formula & space group & method & compression modulus [GPa] \\
\hline
cubic PdCr$_3$ & Pm-3n & DFT-r2SCAN & 258 \\
δ-MoC & - & DFT-r2SCAN & 347 \\
tetragonal OsCs$_3$O$_4$ & I4/mmm & PET-OMat-S (machine-learned potential) & 28 \\
BaCaV2O7 & C2 & DFT-r2SCAN & 66 \\